Compound  Space group  Functional  Shear modulus [GPa]  Young's modulus [GPa]
CsAsBr4  P-1, #2  r2SCAN+rVV10  8  20